DFT results

| compound | space group | system | theory | remark | result |
|---|---|---|---|---|---|
| ordered Hf₀.₅Zr₀.₅C | P6̄m2 | (112̄0) surface, film 5.0 angstroms in thickness | PBEsol | doubtful | electronic density of states near the Fermi level (within about 0.2 eV) 0.541 states/eV per atom |
| Mn3Sn | P63/mmc | - | PBE | doubtful | electronic density of states near the Fermi level (within about 0.2 eV) 0.857 states/eV per atom; electron spin polarization in an energy window around E_F 7.56 % |
| HfTaN₂ | P6̄m2 | (112̄0) surface, film 9.1 angstroms in thickness | PBE | - | electronic density of states near the Fermi level (within about 0.2 eV) 0.477 states/eV per atom |
| ordered Hf₀.₅Zr₀.₅N | P4/mmm | - | PBE | - | electronic density of states near the Fermi level (within about 0.2 eV) 0.321 states/eV per atom; mean Fermi speed 9.789 10⁵ m/s |
| rock-salt InN | - | (001) surface, film 7.1 angstroms in thickness | LDA (VWN) | doubtful | electronic density of states near the Fermi level (within about 0.2 eV) 0.167 states/eV per atom |
| rammelsbergite (NiAs2) | Pnnm | (010) surface, 11.5 Å film | LDA | - | electronic density of states near the Fermi level (within about 0.2 eV) 0.484 states/eV per atom |
| LaAu | Cmcm | - | PW91 | - | electronic density of states near the Fermi level (within about 0.2 eV) 0.733 states/eV per atom; mean Fermi speed 4.361 10⁵ m/s |
| W₂Mo | Fmmm | (010) surface, film 8.9 angstroms in thickness | LDA | - | electronic density of states near the Fermi level (within about 0.2 eV) 0.853 states/eV per atom |
| NbNiAl₂ | I4̄m2 | - | r²SCAN | - | electronic density of states near the Fermi level (within about 0.2 eV) 0.818 states/eV per atom; mean Fermi speed 3.085 10⁵ m/s |
| PdNiSi | P6̄2m | (101̄0) surface, film 21.1 angstroms in thickness | PBEsol | - | electronic density of states near the Fermi level (within about 0.2 eV) 0.280 states/eV per atom |
| MnZn | Pm3̄m | (110) surface, film 4.2 angstroms in thickness | PBEsol | - | electronic density of states near the Fermi level (within about 0.2 eV) 1.390 states/eV per atom; electron spin polarization in an energy window around E_F -68.28 %; max. atomic spin moment m_s 3.235 μB |
| TiWO₄ | I4̄m2 | - | r²SCAN | - | electronic density of states near the Fermi level (within about 0.2 eV) 0.306 states/eV per atom |